Task: estimate the r²SCAN+rVV10 result for hexagonal BN(0001) deposited on TiN(100) (remark: this method missed its lab check).
Answer: static permittivity of the film along the normal 3.25